LAK on r2SCAN geometries predicts that a Zn atom (bonded to 4 O; 2.53 Å from the defect) at interstitial H (charge -1; as a hydroxyl; nearest metals Zn at 2.4 Å, Zn at 2.5 Å, Zn at 2.6 Å, Zn at 2.6 Å and Zn at 2.8 Å) in amorphous Ga-Zn oxide (Ga:Zn = 1:5) (remark: such values missed their lab check; a learned potential made the glass; it may ionize in a larger cell; metals trap two of the electrons, and in HSE06 such forms are almost never as stable as charge +1; includes a lasting rearrangement of the glass) has an electric quadrupole interaction constant C_Q(⁶⁷Zn) of 26.6 MHz.
HSE06 on r2SCAN geometries gives a Zn atom (bonded to 4 O; 3.54 Å from the defect) at an O vacancy (charge +2; the missing O was bonded to 1 Ga and 3 Zn; nearest metals Zn at 2.3 Å, Zn at 2.4 Å, Zn at 2.6 Å, Ga at 3.0 Å and Zn at 3.4 Å) in amorphous In-Ga-Zn oxide (In:Ga:Zn = 2:1:3) (remark: such values missed their lab check; a learned potential made the glass) an electric quadrupole interaction constant C_Q(⁶⁷Zn) of 20.3 MHz.
LAK on r2SCAN geometries predicts that a Zn atom (bonded to 4 O; 4.00 Å from the defect) at an O vacancy (charge +2; the missing O was bonded to 2 In and 2 Zn; nearest metals In at 2.4 Å, In at 2.7 Å, Zn at 2.7 Å, Zn at 2.7 Å and Zn at 2.7 Å) in amorphous InZnO_x (In/Zn = 1/1) (remark: such values missed their lab check; a learned potential made the glass) has an electric quadrupole interaction constant C_Q(⁶⁷Zn) of 20.5 MHz.
HSE06 on r2SCAN geometries gives a Zn atom (bonded to 4 O at 1.92 to 2.11 Å) in amorphous InZnO_x (In/Zn = 1/5) (defect-free, quenched sample 4) (remark: such values missed their lab check; a learned potential made the glass; the sign means little, as η is near 1) an electric quadrupole interaction constant C_Q(⁶⁷Zn) of -21.0 MHz.